{"formula": "4H-SiC", "case": "point defect Mn_Si, 4H structure, k site of the Si sublattice, defect charge -2, 5 unpaired spins, 1E20 defects/cm3, scattering by free electrons and holes omitted", "xc": "PBEsol (partly with r²SCAN force constants) + T-matrix and Boltzmann transport", "remark": "the same calculation in r2SCAN missed its lab check on dopants that give free carriers; the defect's scattering is probably a little low; leaves out scattering by the defect's spin or reorientation", "defect contribution to the mean phonon scattering rate at 2 THz [ns⁻¹]": 0.25, "defect contribution to the mean phonon scattering rate at 3 THz [ns⁻¹]": 1.8, "defect contribution to the mean phonon scattering rate at 4 THz [ns⁻¹]": 12, "defect contribution to the mean phonon scattering rate at 6 THz [ns⁻¹]": 240, "defect contribution to the mean phonon scattering rate at 8 THz [ns⁻¹]": 99, "defect contribution to the mean phonon scattering rate at 12 THz [ns⁻¹]": 100}